{"formula": "gold trichloride", "sg": "P21/c, monoclinic", "case": "+1% (001) biaxial strain", "xc": "HSE06@PBE", "computed E_g (direct) [eV]": 2.579}
{"formula": "SrPd2SnP", "sg": "I4mm, tetragonal", "xc": "DFT-r2SCAN", "V/N [Å3/atom]": 20.6}
{"formula": "KFeHf2O6", "sg": "Amm2, orthorhombic", "xc": "DFT-r2SCAN", "remark": "not the ground state", "V/N [Å3/atom]": 13.6}
{"formula": "Yb2Sc2O", "sg": "P4/mmm, tetragonal", "case": "pressure: 8 GPa", "xc": "PBEsol+SOC", "electronic density of states near the Fermi level (within about 0.2 eV) [states/eV per atom]": 1.111}
{"formula": "platinum monogermanide", "sg": "P63/mmc, hexagonal", "xc": "DFT-r2SCAN", "electronic density of states near the Fermi level (within about 0.2 eV) [states/eV per atom]": 0.410}
{"formula": "MgSnN2O8", "sg": "C2/m, monoclinic", "xc": "MACE-MPA-0+D3(BJ) (machine-learned potential)", "E_form [eV/atom]": -0.91}
{"formula": "Rb3TaTe4", "sg": "I-43m, cubic", "case": "+1.2% (001) biaxial strain", "xc": "DFT-HSE06", "V/N [Å3/atom]": 45.2}
{"formula": "CaAgSb", "sg": "Pnma, orthorhombic", "xc": "DFT-r2SCAN", "optical transition energy (median) [eV]": 2.921}
{"formula": "TiAg3", "sg": "I4/mmm, tetragonal", "xc": "TM", "magnetic moment per atom [μB/atom]": 0.18}
{"formula": "Rb3NiO2", "sg": "P42/mnm, tetragonal", "case": "ferromagnetic (001) planes stacked antiferromagnetically", "xc": "DFT-r2SCAN", "V/N [Å3/atom]": 24.0}
{"formula": "WReS2Te2", "sg": "Cm", "case": "at 6 GPa", "xc": "r²SCAN+D3(BJ)-ATM", "V/N [Å3/atom]": 19.7}
{"formula": "NiCr2SnO6", "sg": "R3", "xc": "DFT-PBEsol", "electron band mass [m0]": 3.48}
{"formula": "MgHg2ZnTe4", "sg": "R3m, rhombohedral", "xc": "DFT-r2SCAN", "hole effective mass (harmonic mean over directions) [m0]": 0.122}
{"formula": "Cu2SnTe3", "sg": "Imm2, orthorhombic", "case": "(010) in-plane biaxial strain of +1.5%, no out-of-plane cell relaxation", "xc": "TM", "electronic density of states near the Fermi level (within about 0.2 eV) [states/eV per atom]": 0.129}
{"formula": "InAlAs2", "sg": "P3m1, trigonal", "case": "(11-20) in-plane biaxial strain of -3%, no out-of-plane cell relaxation", "xc": "PET-OMAD-S (machine-learned potential)", "total energy per atom referenced to zero strain [meV per atom]": 21.42, "average in-plane normal stress (+ tensile, − compressive) [GPa]": -4.746}
{"formula": "Ga2B4As3Sb3", "sg": "P3m1, trigonal", "xc": "DFT-HSE06", "electron band mass [m0]": 0.19}